{"compound": "Br2 S2 Sc1 Y1", "space_group": "Pmm2, #25", "method": "r²SCAN+rVV10", "electron effective mass m_e* along the a direction [mₑ]": 1.3, "effective mass of electrons along the crystallographic b axis [mₑ]": 1.4, "electron effective mass along the c axis [mₑ]": 3.4}
{"compound": "LaGaSe2", "space_group": "P21/m", "method": "r²SCAN+rVV10", "effective mass of electrons along the crystallographic b axis [mₑ]": 0.33, "electron effective mass at 2° from the a axis [mₑ]": 0.34, "electron effective mass along a direction 2° from the reciprocal axis c* [mₑ]": 0.52}